Crystal  Case  Functional  Remark  Result
clean (111) facet of Cu  bis(cyclopentadienyl)cobalt adsorbed on a full inhibitor layer of aniline (bound by aniline → C6H6N* + ½ H2; 5.4 per nm²), less one molecule per cell,, 1.48 nm² cell, gas at 10 Pa  transition-state theory on rev-vdW-DF2//r²SCAN+rVV10  not checked against measurements; with estimated vibrations  log10 of the fractional coverage of physisorbed or chemisorbed intact molecules in equilibrium with the gas at 250 °C, not counting reactions -5.9
conversion of adsorbed MoCl₄ and adsorbed boron into adsorbed MoCl₃ and adsorbed BCl on Mo(110)  -  harmonic transition-state theory on optB88-vdW//rev-vdW-DF2  the same calculation in rev-vdW-DF2 missed its lab check on barriers; further bonds break past the saddle  200 °C forward rate constant per site at unit coverages, log10(k/s⁻¹) 2.4; 300 °C forward rate constant per site at unit coverages, log10(k/s⁻¹) 4.3; 400 °C forward rate constant per site at unit coverages, log10(k/s⁻¹) 5.6; log10 k_b (s⁻¹ per site, unit coverages) at 300 °C 11.5